Ru (P63/mmc), jump of one solute Cu atom into a neighboring Ru vacancy, 2.7 Å jump with fractional vector 1, 1, 0
functional: r2SCAN + a wind-force scattering model
remark: this method missed its lab check; the calculated sign isn't robust; its sign is often wrong in transition metals
electron-wind parameter K = ρZ_wind for I ∥ jump vector, counted negative when the wind drives the atom along the electron flow: 2 micro-ohm cm